Calculated properties

- Au5In [P-6m2]: r2SCAN meta-GGA resistivity times mean free path, ρλ (along c) 10.62 10⁻¹⁶ Ω m²
- Pd4GeSi [P4mm, No. 99], using the Ni4GeSi cell parameters: r2SCAN meta-GGA resistivity times mean free path, ρλ (along c) 35.45 10⁻¹⁶ Ω m²
- La2Au [R-3m, No. 166]: DFT (PBEsol) resistivity times mean free path, ρλ (along c) 11.29 10⁻¹⁶ Ω m²
- HfV5 [P-3m1, No. 164], using the NbV5 cell parameters: r2SCAN meta-GGA resistivity times mean free path, ρλ (along c) 6.867 10⁻¹⁶ Ω m²
- Ag2NiAl3 [P4/mmm]: r2SCAN meta-GGA resistivity times mean free path, ρλ (along c) 19.23 10⁻¹⁶ Ω m²
- YGa3Al2 [P-3m1]: r2SCAN meta-GGA resistivity times mean free path, ρλ (along c) 31.69 10⁻¹⁶ Ω m²
- La2Cu2GeZn [P-6m2]: DFT (PBEsol) resistivity times mean free path, ρλ (along c) 13.32 10⁻¹⁶ Ω m²
- BeZn2 [I4/mmm, No. 139]: r2SCAN meta-GGA resistivity times mean free path, ρλ (along c) 9.448 10⁻¹⁶ Ω m²